DFT results

Crystal	Case	Theory	Remark	Result
reaction HI* → H* + I* on Ru(0001) precovered with 1.9 (EtCp) per nm²	lateral cell area: 1.59 nm²	RPBE//rev-vdW-DF2	the reactant is unbound in this method, so this means little	activation barrier from the adsorbed reactant 0.45 eV
the reaction HCOOH* → COOH* + H* on Rh(111) precovered with 1.3 hfac per nm²	1.57 nm² cell, hfac: hexafluoroacetylacetonate	r²SCAN+rVV10//rev-vdW-DF2	the same calculation in rev-vdW-DF2 missed its lab check on clean surfaces' barriers; the slab's lower magnetic state isn't used	activation barrier from the adsorbed reactant 0.45 eV; reverse activation barrier from the separately adsorbed products 1.19 eV
the reaction OC(O)CFO* → CFC(O)O* + O* on Ir(100)	-	RPBE//rev-vdW-DF2	-	activation barrier from the adsorbed reactant 1.25 eV
reaction Ru(Me-amd)2(CO)2* → Ru(CH3NC(CH3)NCH2)(Me-amd)(CO)2* + H* on Al-terminated RuAl(100) precovered with 13.6 H per nm²	1.61 nm² cell, Me-amd: N,N'-dimethylacetamidinate	rev-vdW-DF2	this method missed its lab check on clean surfaces' barriers	activation barrier from the adsorbed reactant 0.97 eV; energy of the transition state relative to the gas-phase reactant -2.56 eV
CH$_{3}$CH$_{2}$OH* dissociation to CH$_{3}$CH$_{2}$O* and H* on the PhEt-covered Mo(110) surface (1.7 PhEt/nm²)	1.75 nm² cell, PhEt: ethylbenzene	r²SCAN+rVV10//rev-vdW-DF2	the same calculation in rev-vdW-DF2 missed its lab check on clean surfaces' barriers; the search may have missed a lower arrangement of the layer	activation barrier from the adsorbed reactant 0.14 eV; reverse activation barrier from the separately adsorbed products 1.87 eV
elementary step CH$_{3}$C* → CH$_{2}$C* + H* on the Al/Cu-terminated θ-CuAl$_{2}$(101) surface	-	r²SCAN+rVV10//rev-vdW-DF2	the same calculation in rev-vdW-DF2 missed its lab check	activation barrier from the adsorbed reactant 0.91 eV